In2Ni (No. 225) was studied in PBEsol, where its bulk elastic modulus equals 93 GPa.